First-principles data

PBEsol on HSE06 geometries gives a vacancy of Zn in wurtzite ZnO (space group P63mc) (charge +1, spin 3/2, about C3v symmetry, nucleus: Zn with 4 O at 1.96 to 1.98 Å, 4.84 Å from the atom with the most spin, mean of 6 alike) (remark: the sign means little, as η is near 1) a zinc-67 nuclear quadrupole coupling constant (NQCC) of 1.82 MHz. DD-PBE0 on HSE06 geometries gives the N_{O}–Al_{Zn} pair in InGaZnO4 (IGZO) (space group No. 10) (Ga and Zn ordered in rows, charge +1, spin 1/2, on the O site with 2 Ga and 2 Zn at a mean 2.03 Å, about Cs symmetry, nucleus: Zn with 4 O at 1.93 to 2.03 Å, 2.55 Å from the atom with the most spin) a zinc-67 nuclear quadrupole coupling constant (NQCC) of 8.99 MHz and a ∫(ρ↑ − ρ↓) dV over the atom's Voronoi cell of 0.015 electrons.